Simulation summary

compound	space group	case	method	remark	result
Ba4BiI5	Immm	(100) surface, 5.2 Å film	DFT (PBEsol)	-	ionization energy 3.74 eV
trigonal Ca3 N2(10-11) slab	P-3m1, #164	8.9 Å thick layer	DFT-LDA	-	surface energy 0.83 J/m²
monoclinic ordered Ag₂Si₀.₅Ge₀.₅Te₃	Cm, #8	-	MGGAC	-	electron effective mass 0.52 electron masses
Ag2 Ba3 Sn2	-	film, in (001) orientation,, ~8 Å thick, indexed on the ordered crystal's axes	HSEsol	-	work function 2.71 eV
BaSi2	C2/m	(010) surface, 8.3 Å film	r2SCAN meta-GGA	-	surface energy 0.61 J/m²
triclinic ordered Hf₀.₅Zr₀.₂₅Ti₀.₂₅S₂	P1, #1	N incorporated on the S sublattice (site 8 of 8), substitution level 1/16	HSE06+D3(BJ)	-	calculated widest gap near the Fermi level 0.996 eV; calculated gap between filled and empty levels 0.000 eV
tetragonal In1 Pt8(001) slab	I4/mmm, #139	5.9 Å thick layer	DFT (PBEsol)	-	surface energy 2.06 J/m²
tetragonal ordered InAs₀.₂₅Sb₀.₇₅	I-42m, #121	neutral In-on-As antisite, 32-atom simulation cell, with respect to the elemental phases	AM05	doubtful: it includes the strain energy of another functional's geometry	formation energy 1.21 eV
BeAg2SnS4	I-4	-	HISS	-	calculated smallest direct gap 2.662 eV; hole mass (harmonic mean over directions) 0.734 m_e
Heusler TiPd₂Al	Fm-3m, #225	Mo incorporated on the Ti sublattice, substitution level 1/8	DFT (PBEsol)	-	substitution energy 2.25 eV
cubic In1 Ir2 Sc1	Fm-3m, #225	neutral vacant In site, 32-atom simulation cell, with respect to the elemental phases	DFT (PBEsol)	-	formation energy 3.54 eV
K2CdSbH	P21/m	(010) surface, 9.6 Å film	PET-OMAD-S (machine-learned potential)	-	surface energy 0.33 J/m²
Ta2NbB6	P-31m	neutral B vacancy, 27-atom cell, from the pure elements	DFT (PBEsol)	-	formation energy 0.03 eV
trigonal N3 Sc1 Y2(11-20) slab	P-3m1, #164	6.7 Å thick layer	DFT-LDA	doubtful: it includes the strain energy of another functional's geometry	surface energy 2.34 J/m²
trigonal C2 Hf1 Sb2 Sc3(11-20) slab	P3m1, #156	8.4 Å thick layer	DFT (PBEsol)	doubtful: this method may have relaxed the cell to another structure than the given one	density of states within about 0.2 eV of the Fermi level 0.556 states/eV per atom
hexagonal Ag1 Au3 Pd3	P6₃/m, #176	-	BEEF-vdW	-	density of states within about 0.4 eV of the Fermi level 0.656 states/eV per atom
tetragonal Cd3 S4 Sn1	P4/mmm, #123	neutral vacant Cd site (site 2 of 2), 32-atom simulation cell, with respect to the elemental phases	HSE06 hybrid DFT	doubtful: it includes the strain energy of another functional's geometry	formation energy 1.51 eV
Ba3Ru2NiO9	P-3m1	neutral Ni-on-Ru antisite, 30-atom cell, from the pure elements	r2SCAN meta-GGA	not the ground state	formation energy 2.64 eV
scheelite HfGeO₄	-	Te incorporated on the Hf sublattice, substitution level 1/4	r2SCAN meta-GGA	-	lattice constant a 4.883 Å; lattice constant c 10.64 Å; mean distance from the doped site to its 8 nearest neighbours 2.282 Å; change in volume per atom 2.298 %
Zr2SSe2Te	Cm	-	rVV10	-	density of states within about 0.2 eV of the Fermi level 0.106 states/eV per atom
tetragonal Al1 Ga1 Pd1(100) slab	I4mm, #107	8.3 Å thick layer	DFT (PBEsol)	-	surface energy 1.23 J/m²
SnGe2	Cmcm	(110) surface, 8.2 Å film, hydrogen-capped	r2SCAN meta-GGA	-	ionization energy 4.76 eV
BaTiO3	C2221	Fe substituting for Ti (site 1 of 2), 1 in 6	MS0	doubtful: it includes the strain energy of another functional's geometry	substitution energy 6.12 eV
orthorhombic ordered Ga₀.₂Al₀.₈P₀.₂As₀.₈(100) slab	Imm2, #44	8.0 Å thick layer	PET-MAD-S 1.6 (machine-learned potential)	-	surface energy 0.84 J/m²
Ca1 Ir1 O3	-	film, in (001) orientation,, thickness ≈ 10 Å	HISS	-	calculated band gap 0.00 eV
Pd2 Sn1 Ti1	-	film, in (100) orientation,, approximately 8 Å in thickness, {110}-oriented in the parent tetragonal frame, platinum in place of the outermost palladium	PBEsol+DMFT	-	calculated band gap 0.00 eV
scheelite ScVO₄	-	Te incorporated on the Sc sublattice, substitution level 1/10	DFT (PBEsol)	-	substitution energy 8.05 eV
monoclinic Ag1 Ge2 Sr2(001) slab	C2/m, #12	9.8 Å thick layer	r2SCAN meta-GGA	-	mean distance to the nearest neighbour 2.899 Å; distance between the film's outermost nuclei 7.980 Å; shortest distance between two atoms 2.680 Å
rhombohedral F6 Ga1 Tl1	R-3, #148	neutral vacant Ga site, 32-atom supercell	r2SCAN meta-GGA	-	mean outward shift of the defect site's first shell of neighbours -0.025 Å; largest shift of a host atom 0.777 Å
trigonal ordered TaW₀.₅Mo₀.₅S₄	P3m1, #156	neutral S-on-W antisite, 48-atom simulation cell, with respect to the elemental phases	DFT (PBEsol)	doubtful: it includes the strain energy of another functional's geometry	formation energy 5.97 eV
SrAu4CuGa2	R-3m	Ag substituting for Cu, 1 in 4	PET-OMAD-S (machine-learned potential)	-	substitution energy 0.34 eV
MgZnSe2	Pmc21	As substituting for Se (site 2 of 2), 1 in 16	r2SCAN meta-GGA	-	calculated widest gap near the Fermi level 1.526 eV; calculated gap between filled and empty levels 0.605 eV